Calculated properties

crystal; symmetry; system; method; remark; average DOS within approximately ±0.4 eV of the Fermi level [states/eV per atom]
Bi7Sb; Pm; middle pair; GGA-PBEsol; doubtful; 0.217